Simulation summary

crystal  system  functional  remark  C_Q(¹⁷O) [MHz]
amorphous InGaZnO₄  O atom (bonded to 1 In, 2 Ga and 1 Zn; 2.78 Å from the defect) at interstitial H (charge -1; as a hydroxyl; nearest metals Zn at 2.3 Å, Ga at 2.3 Å, In at 2.6 Å, Ga at 2.7 Å and Ga at 3.2 Å)  HSE06 on r2SCAN geometries  such values missed their lab check; a learned potential made the glass; it may ionize in a larger cell; metals trap two of the electrons, and in HSE06 such forms are almost never as stable as charge +1; includes a lasting rearrangement of the glass  -2.01